DFT results

Within rVV10, C4H4Cl2HgN2 (space group C2/c) (remark: doubtful) is found to have a directionally averaged hole effective mass (harmonic mean) of 1.362 m_e.
Within r2SCAN+SOC, Rb2I3BrF2 (space group #38) (ordered Amm2 structure with 0% unlike-atom pairs) (remark: doubtful: it includes the strain energy of another functional's geometry) is found to have a formation energy per atom of -1.53 eV atom⁻¹.